- GaAs (gallium(III) arsenide), pair made of a vacancy on the As sublattice and antisite Ga on the As sublattice, charge -1, atom: As with 4 Ga at 2.43 to 2.47 Å, 4.0 Å from the defect: DFT (r2SCAN) net Bader charge on As in the ground state -0.67 e, As Bader charge variation ΔQ with respect to the perfect lattice 0.00 e
- CuAu-I ordered In$_{0.5}$Ga$_{0.5}$As [P$\bar{4}$m2], pair made of Zn on the Ga site and Si on the In site, alternating In and Ga (001) planes (real alloy largely random), charge state 0: DFT (r2SCAN) Bader charge of one As atom 4.3 Å from the defect center (lower value of the 2 types at that distance) -0.76 e, Bader charge of one As atom 4.3 Å from the defect center (higher value of the 2 types at that distance) -0.70 e, Bader atomic charge at a single Ga site (distance to defect centre: 4.6 Å) 0.68 e, Bader atomic charge at a single In site (distance to defect centre: 5.4 Å) 0.70 e, average net Bader charge of 2 gallium atoms at a distance of 5.4 Å from the defect centre 0.68 e